Simulation summary

CaPtPdGa2 (P4/nmm) was studied in HSE06 hybrid DFT, where its density of states within about 0.2 eV of the Fermi level equals 0.363 states/eV per atom. Within r2SCAN meta-GGA, a (001)-oriented surface of HfAs (Cmcm) (10.9 Å thick film) is found to have a density of states within about 0.2 eV of the Fermi level of 0.446 states/eV per atom. A (10-10)-oriented surface of Sc4Ni2ZnGa (R-3m) (5.3 Å thick film) was studied in HSEsol, where its density of states within about 0.2 eV of the Fermi level equals 0.645 states/eV per atom. A sheet of NbAsSe5 (P21/m) (1 layer) was studied in r2SCAN meta-GGA, where its density of states within about 0.2 eV of the Fermi level equals 0.362 states/eV per atom. Within optB88-vdW, a (001)-oriented surface of Zr2In (C2/m) (20.7 Å thick film) is found to have a density of states within about 0.2 eV of the Fermi level of 0.991 states/eV per atom. A (010)-oriented surface of WRh2Co (Ama2) (9.2 Å thick film) was studied in HSE06 hybrid DFT, where its density of states within about 0.2 eV of the Fermi level equals 0.481 states/eV per atom and its spin polarisation near the Fermi level equals -24.34 %. Within r2SCAN meta-GGA, a (110)-oriented surface of Hf5Pd3 (P4/mmm) (4.6 Å thick film) is found to have a density of states within about 0.2 eV of the Fermi level of 0.959 states/eV per atom. A two-dimensional crystal of PdSnSe3 (P2_1/m) (2 ML) was studied in optB88-vdW (remark: doubtful: the k-mesh, or the interpolation on it, may be too coarse), where its density of states within about 0.2 eV of the Fermi level equals 0.372 states/eV per atom. Within rVV10, Pd4Ag (Immm) is found to have a density of states within about 0.2 eV of the Fermi level of 1.721 states/eV per atom. A (001)-oriented surface of ordered Hf0.5Zr0.5Ga (I-4m2) (10.1 Å thick film) was studied in DFT (PBEsol), where its density of states within about 0.2 eV of the Fermi level equals 0.460 states/eV per atom. ordered NbW0.5Mo0.5 (P4/mmm) was studied in r2SCAN meta-GGA, where its density of states within about 0.2 eV of the Fermi level equals 0.581 states/eV per atom and its mean Fermi velocity equals 7.551 10⁵ m/s. Within r2SCAN meta-GGA, the (001) surface of Pb8Te (I4/mmm) (10.0 Å film) is found to have a density of states within about 0.2 eV of the Fermi level of 0.460 states/eV per atom. Within DFT (PBEsol), a (110)-oriented surface of Fe4IrAl5 (P4/mmm) (8.2 Å thick film) is found to have a density of states within about 0.2 eV of the Fermi level of 0.840 states/eV per atom, a spin polarisation near the Fermi level of -53.57 % and a largest spin moment on one atom of 1.998 μB. Within OFR2, a (100)-oriented surface of Pd8Cu3 (C2/m) (8.3 Å thick film) is found to have a density of states within about 0.2 eV of the Fermi level of 1.380 states/eV per atom. A (110)-oriented surface of HfZrTi2N4 (P4mm) (4.4 Å thick film) was studied in MS-B86bl, where its density of states within about 0.2 eV of the Fermi level equals 0.469 states/eV per atom. ordered Sc2In0.5Al0.5 (P-6m2) was studied in SOGGA, where its density of states within about 0.2 eV of the Fermi level equals 1.359 states/eV per atom. Within HSE06 hybrid DFT, a (10-10)-oriented surface of Zr3Ti3GeSi2 (P-62m) (6.1 Å thick film) is found to have a density of states within about 0.2 eV of the Fermi level of 0.944 states/eV per atom. A (111)-oriented surface of Pd6Ag2B (Fm-3m) (18.5 Å thick film) was studied in WC (remark: doubtful), where its density of states within about 0.2 eV of the Fermi level equals 0.521 states/eV per atom. The (101) surface of U3Si (I4/mcm) (9.7 Å film) was studied in DFT-LDA, where its density of states within about 0.2 eV of the Fermi level equals 2.804 states/eV per atom. Within DFT (PBEsol), the (110) surface of quaternary Heusler CrFeCoGe (F-43m) (8.0 Å film) (remark: doubtful) is found to have a density of states within about 0.2 eV of the Fermi level of 1.046 states/eV per atom, a spin polarisation near the Fermi level of 57.65 % and a largest spin moment on one atom of 2.365 μB. Within SOGGA, Ba2Sr2Ca3 (P-1) is found to have a density of states within about 0.2 eV of the Fermi level of 1.317 states/eV per atom. Within DFT (PBEsol), a (110)-oriented surface of Sc5RuPd4 (P4/mmm) (4.6 Å thick film) is found to have a density of states within about 0.2 eV of the Fermi level of 0.710 states/eV per atom. Within DFT (PBEsol), a (100)-oriented surface of Ta4W (I4/m) (3.6 Å thick film) is found to have a density of states within about 0.2 eV of the Fermi level of 1.263 states/eV per atom. A (111)-oriented surface of cubic TiAl3 (6.8 Å thick film) was studied in BLYP, where its density of states within about 0.2 eV of the Fermi level equals 0.573 states/eV per atom. Within HSE06+D3(BJ), a sheet of ScHCl (R-3m) (2 layers) is found to have a density of states within about 0.2 eV of the Fermi level of 0.156 states/eV per atom. Within HISS+SOC, a (100)-oriented surface of BaZn2AlGe (I4mm) (11.1 Å thick film) is found to have a density of states within about 0.2 eV of the Fermi level of 0.260 states/eV per atom. Within r2SCAN meta-GGA, a (010)-oriented surface of PtPdSi (Amm2) (3.7 Å thick film) is found to have a density of states within about 0.2 eV of the Fermi level of 0.416 states/eV per atom. A (0001)-oriented surface of IrAl3 (P6_3/mmc) (11.6 Å thick film) was studied in DFT-LDA, where its density of states within about 0.2 eV of the Fermi level equals 0.508 states/eV per atom. A (110)-oriented surface of RuCo2GeSi2 (P4mm) (6.1 Å thick film) was studied in HSE06 hybrid DFT, where its density of states within about 0.2 eV of the Fermi level equals 0.273 states/eV per atom, its spin polarisation near the Fermi level equals -24.76 % and its largest spin moment on one atom equals 1.390 μB. A (100)-oriented surface of YHf2Zr3N6 (C2/m) (20.6 Å thick film) was studied in r2SCAN+D3(BJ), where its density of states within about 0.2 eV of the Fermi level equals 0.295 states/eV per atom. Within SCAN+rVV10, a (0001)-oriented slab of Co2AlGe2 (thickness: approx. 9 Å, indexing: ordered cell, substitution: Sn for outermost Ge) is found to have a density of states within about 0.2 eV of the Fermi level of 0.623 states/eV per atom. CaMnSb2 (P4/nmm) was studied in HSE06 hybrid DFT (remark: not the ground state), where its density of states within about 0.2 eV of the Fermi level equals 0.325 states/eV per atom, its spin polarisation near the Fermi level equals 0.41 % and its largest spin moment on one atom equals 4.285 μB.